Calculated properties

[rev-vdW-DF2] CH₂C(C)C(C)CH₂O + O → CH₂C(C)C(C)CHO + OH reaction with all species adsorbed on Ru(0001): transition-state C–H bond length for the bond being broken = 1.35 angstrom, H-O bond length in the transition state (forming bond) = 1.28 angstrom, magnitude of the imaginary frequency at the transition state in the rigid-slab approximation = 1477 cm-1, net Bader charge on the adsorbate in the activated complex = -2.08 e, ΔE_ZPE‡ for the forward reaction = -0.17 eV
[rev-vdW-DF2] the reaction Rh(chd)* + O* → Rh(cyclo[CH2CHCHCHCHCH])* + OH* on Rh(111), chd: 1,3-cyclohexadiene: transition-state C–H bond length for the bond being broken = 1.40 angstrom, H-O bond length in the transition state (forming bond) = 1.20 angstrom, magnitude of the imaginary frequency at the transition state in the rigid-slab approximation = 1356 cm-1, net Bader charge on the adsorbate in the activated complex = -0.36 e, ΔE_ZPE‡ for the forward reaction = -0.18 eV